Computed values

Cu [Fm-3m], B-C pair (interstitial B and interstitial C), 108-site supercell, 4.35 Å apart, sharing no host neighbours, B beside 6 Cu, C beside 6 Cu
functional: r2SCAN meta-GGA
change in the relaxation volume on pairing: -0.1 Å³
largest displacement of a host atom: 0.18 Å
Bader charge of B: -0.25 e
shortest B-Cu distance: 1.94 Å
Bader charge of C: -0.93 e
shortest C-Cu distance: 1.91 Å